Simulation summary

crystal  system  method  remark  ΔE_r (each adsorbed species calculated separately) [eV]
dissociation of adsorbed CHCHC into adsorbed CCHC and H on C-precovered Rh(111) (4.0 C atoms per nm²)  surface cell area 1.01 nm²  RPBE//rev-vdW-DF2  not checked against measurements; the layer rearranges into a higher form than its reference, and a lower one may exist  0.33